{"compound": "β-Si3N4", "space_group": "P63/m", "system": "C on N's site next to Ge on Si's site, charge +1, on the N site with 3 Si at 1.73 Å", "method": "DFT (r2SCAN)", "Bader charge of N (one atom 2.9 Å from the defect's centre) [e]": -2.33, "Bader charge of N (one atom 3.1 Å from the defect's centre) [e]": -2.33, "Bader charge of N (one atom 3.2 Å from the defect's centre) [e]": -2.33, "Bader charge of Si (mean over 2 atoms 3.4 Å from the defect's centre) [e]": 3.09, "Bader charge of Si (one atom 3.5 Å from the defect's centre) [e]": 3.08, "Bader charge of N (one atom 3.5 Å from the defect's centre) [e]": -2.33}
{"compound": "bare Ru(0001) slab", "system": "N atom (in H3NSi3; bonded to 3 Si, and to Ru of the surface) of reacted trisilylamine (split into H6NSi3 (on Ru) and 3 × H (on Ru)), adsorbate coverage of 0.99 per nm²", "method": "r²SCAN on r²SCAN+rVV10 geometries", "remark": "other products may be lower", "Bader charge of N (ground state) [e]": -2.13, "Bader charge of N (with the core hole, counting its charge) [e]": -1.70, "adsorbate's gain of Bader electrons with the core hole (which overstates the charge transfer)": 1.01}